DFT-LDA run on PdTl2Cl6 (space group Fm-3m) finished: electron effective mass m* = 0.66 mₑ
DFT (r2SCAN) run on Be2GeSiAs4 (space group I-4) finished: electron effective mass m* = 0.31 mₑ